Simulation summary

HfO2(-111) (monoclinic, hydroxylated, terminal OH 2.3/nm², bridging OH 2.3/nm²), gain peak (mostly the O-H stretch of hydrogen-bonded OH bonded to two Hf; the 3rd highest in wavenumber of 3 such) in the infrared difference spectrum (after less before, reacting groups only, field normal to the surface, 20 cm-1 line width) of the step O-H* + TiCl4 → O-TiCl3* + HCl, 1.3 nm² cell; r2SCAN+rVV10 (remark: not checked against measurements; the product may have lower forms); infrared intensity per cell of a single line as high as the gain peak 26 km/mol
clean, 2×1-reconstructed (001) face of silicon, gain peak (mostly the Si-H stretch of SiH bonded to three Si) in the infrared difference spectrum (after less before, reacting groups only, field normal to the surface, 20 cm-1 line width) of the step H2O(g) → OH* + H* (at the two atoms of one dimer (bare Si and bare Si)), 2.4 nm² cell; r2SCAN+rVV10 (remark: not checked against measurements; the product may have lower forms); infrared intensity per cell of a single line as high as the gain peak 16 km/mol
hydroxylated α-quartz SiO2(0001) with 9.7 geminal Si–OH per nm², gain peak (mostly the O-H stretch of hydrogen-bonded OH bonded to Si; the higher in wavenumber of 2 such) in the infrared difference spectrum (after less before, reacting groups only, field normal to the surface, 20 cm-1 line width) of the step O-H* + SiMe3(NMe2) → O-SiMe3* + HNMe2, 1.4 nm² cell; r2SCAN+rVV10 (remark: not checked against measurements; the product may have lower forms); infrared intensity per cell of a single line as high as the gain peak 1.1 km/mol
β-Si3N4(0001) (NH2: 6.0 nm⁻², NH: 6.0 nm⁻²), gain peak (mostly the bend of NH bonded to two Si) in the infrared difference spectrum (after less before, reacting groups only, field normal to the surface, 20 cm-1 line width) of the step N-H* + HfCl4 → N-HfCl3* + HCl, 1.5 nm² cell; r2SCAN+rVV10 (remark: not checked against measurements; the product may have lower forms); infrared intensity per cell of a single line as high as the gain peak 14 km/mol